Computed values

Calculations on the (001) surface of AgHg2GaS4 in I-42m with r2SCAN+rVV10 yield an ionisation energy of 5.70 eV.

Calculations on the (11-20) surface of Li2Ta4O11 in R-3c with r2SCAN+rVV10 yield an ionisation energy of 6.98 eV.

Calculations on a (101̄4)-oriented KO₂Y surface in R3̄m with DFT-r2SCAN yield an ionisation energy of 4.08 eV.

With DFT-r2SCAN, we obtain for a (102)-oriented GeIn₂N₄Zn surface in I4̄2m an ionisation energy of 5.25 eV.